Formula & Symmetry & Functional & DOS within ~0.4 eV of E$_F$ [states/eV per atom] \\
\hline
RhPdZnIn & Cmm2 & optPBE-vdW & 0.339 \\